DFT results

According to r²SCAN+D3(BJ)-ATM, Al2PSb in Pmc21 (+1.2% uniaxial strain along [001]) has a lowest ω_opt(Γ) (< 0 if imaginary) of 58.54 cm⁻¹.

At the DFT (r2SCAN) level, tetragonal ordered PtNiGe₀.₅Si₀.₅ in P4mm shows an a-axis lattice constant of 3.593 Å, a lattice parameter c of 6.094 Å, a density ρ of 12.84 g cm⁻³ and a mean distance to the closest neighbouring atom of 2.344 Å.

At the DFT-PBEsol level, SrCaCuGa in Amm2 shows a lowest ω_opt(Γ) (< 0 if imaginary) of 80.15 cm⁻¹, an EPC constant λ of 0.423 and a mean free path of electrons at 300 K of 5.501 nm.

At the PBEsol+D4 level, tetragonal ordered Cs₀.₅Rb₀.₅NaS in P4mm shows a lowest ω_opt(Γ) (< 0 if imaginary) of 59.94 cm⁻¹, a direction-averaged optical dielectric constant of 3.858, a long-wavelength refractive index n_∞ averaged over polarisation directions of 1.964 and a signed birefringence (n_ε − n_ω) of 0.009.

At the r²SCAN+D3(BJ) level, tetragonal ordered Sc₀.₅In₀.₅N in P4/nmm shows a lowest ω_opt(Γ) (< 0 if imaginary) of 120.0 cm⁻¹.

According to DFT (LDA), tetragonal Si₃W₂Zn in P4mm has an electronic density of states near the Fermi level (within about 0.2 eV) of 0.625 states/eV per atom.

At the spline MEAM (force field) level, α-titanium (+1.5% biaxial strain in the (10-10) plane) shows an E_strained − E_unstrained of 4.109 meV atom⁻¹ and an average in-plane stress (σ_xx + σ_yy)/2 (tensile > 0) of 2.475 GPa.

According to DFT-PBEsol, hcp gold in P6₃/mmc (-0.5% uniaxial strain along [11-20]) (remark: without LO-TO splitting) has a highest-frequency Γ mode without LO–TO splitting of 145 cm⁻¹.

At the r²SCAN+D3(BJ) level, rhombohedral Hf₂PtV₃ in R3̄m shows a volume per atom of 16.0 Å³ per atom.

According to hybrid DFT (HSE06), orthorhombic MoSiTi in Ima2 has an electronic density of states near the Fermi level (within about 0.2 eV) of 0.455 states/eV per atom.

According to DFT-PBEsol, tetragonal ordered Mg₀.₂Zn₀.₈Se in I4̄m2 (-4.5% biaxial strain in the (001) plane) (remark: without LO-TO splitting) has a highest-frequency Γ mode without LO–TO splitting of 359 cm⁻¹.

According to hybrid DFT (HSE06), monoclinic ordered K₁.₅Rb₀.₅SnAs₂ in Cm has a calculated bandgap energy of 1.56 eV.

According to AM05, cubic Ru₂VZr in Fm3̄m has a volume per atom of 14.9 Å³ per atom.

According to DFT (LDA), Cs3Ag2AuCl6 in C2/m (remark: doubtful: it includes the strain energy of another functional's geometry) has a ΔH_f of -1.18 eV per atom.

At the MACE-MPA-0 (machine-learned potential) level, cubic Rh₇Ti in Fm3̄m shows a lowest ω_opt(Γ) (< 0 if imaginary) of 95.78 cm⁻¹.

According to DFT-PBEsol, cubic aluminum arsenate (AlAsO₄) in F4̄3m (remark: doubtful: two programs disagree under PBEsol) has a calculated bandgap energy of 3.87 eV.

According to DSH, tetragonal Al₂SeSn in I4̄2d has a calculated smallest direct gap of 1.647 eV.

At the r²SCAN+rVV10 level, tetragonal CdO₂Sn in I4̄2d shows a calculated bandgap energy of 0.00 eV.

According to SG4, monoclinic Ba₂LaO₆Sb in C2/m (remark: doubtful) has a conduction-band effective mass of 0.61 mₑ.

According to DFT (LDA), rhombohedral Al₃As₇Ga₂In₂ in R3m (remark: doubtful: the gap is so narrow that the bands may be inverted) has a directionally averaged hole effective mass (harmonic mean) of 0.107 mₑ.

According to PET-OMAD-S (machine-learned potential), Sr2OTe in P4/nmm has a volume per atom of 26.3 Å³ per atom.

At the DFT (r2SCAN) level, hexagonal yttrium fluorosulfide (YSF) in P6̄m2 shows a lowest ω_opt(Γ) (< 0 if imaginary) of 153.2 cm⁻¹, a Tr(κ_L)/3 at 300 K of 7.734 W/mK, a lattice thermal conductivity κ_⊥ (normal to c) at 300 K of 7.579 W/mK, a phonon thermal conductivity along the c-axis at 300 K of 8.045 W/mK and an isotopically pure lattice thermal conductivity κ_pure at 300 K, averaged over x, y and z of 7.745 W/mK.

At the DFT-PBEsol level, rhombohedral Ge₂La₂Se in R3̄m (at 4 GPa) shows a calculated bandgap energy of 0.00 eV.

According to HISS, cubic F₆PbTi in Fm3̄m (-1.5% uniaxial strain along [001]) has a calculated smallest direct gap of 5.890 eV.

According to optB86b-vdW, L21 Co₂ScSn (at 20 GPa) has a magnetization M of 0.25 Bohr magnetons per atom. Experiment gives Co2ScSn (Fm-3m) at ambient pressure a saturation moment per atom of 0.255 μB (at 4.2 or 5 K).

At the DFT-PBEsol level, Ni2GaSb in P-6m2 (on the lattice of Ni2SnSb) shows a calculated bandgap energy of 0.00 eV.

At the SOGGA level, cubic CrGaMn₂ in Fm3̄m (remark: doubtful) shows a volume per atom of 11.3 Å³ per atom.

At the DFT-PBEsol level, trigonal CdMg₂O₆Zn₃ in P3m1 shows a Debye temperature derived from elastic moduli of 525.8 K.

At the DFT (r2SCAN) level, monoclinic BiKLiRb in P2₁/m shows a volume per atom of 39.3 Å³ per atom.

According to MACE-MPA-0 (machine-learned potential), tetragonal CrNTi in P4/nmm has a volume per atom of 10.5 Å³ per atom.

At the r²SCAN+D3(BJ) level, monoclinic ordered Sb₂Se₂Te₀.₅S₀.₅ in P2/m (remark: without LO-TO splitting) shows a highest-frequency Γ mode without LO–TO splitting of 209 cm⁻¹.

According to hybrid DFT (HSE06), trigonal BaLaP₂Pd₂ in P3̄m1 has a volume per atom of 22.6 Å³ per atom.